compound  system  functional  remark  Mo 3d5/2 core-electron binding energy (CEBE) from E_F on a scale anchored to one measured line [eV]  E_B(Mo 3d5/2) − E_B(substrate Mo 3d5/2) [eV]
Mo(110) slab with a p(2×1) array of O adatoms in threefold-coordinated hollows (½ monolayer)  surface Mo atom (bonded to O and 10 Mo, and to 2 N of the adsorbate; 1.1 Å below the adsorbate-free surface's top heavy atom) beside intact adsorbed benzotriazole, surface coverage 0.89 nm⁻²  RPBE ΔSCF on r²SCAN+rVV10 geometries  its lab check passed, but had no case like this  228.16  0.26